First-principles data

With binary-encounter-Bethe (BEB) theory on Hartree-Fock orbitals with an ωB97M-V threshold, we obtain for gaseous CoI3 (name: cobalt triiodide) (remark: not checked against measurements; Hartree-Fock's electronic state may differ from DFT's) a peak total electron-impact ionization cross section of 17.3 Å² and an electron energy at the peak of the ionization cross section of 58 eV.

With binary-encounter-Bethe (BEB) theory on Hartree-Fock orbitals with an ωB97M-V threshold, we obtain for gaseous ZnMe(OAc) (name: (acetato)(methyl)zinc) (remark: not checked against measurements) a peak total electron-impact ionization cross section of 12.1 Å² and an electron energy at the peak of the ionization cross section of 90 eV.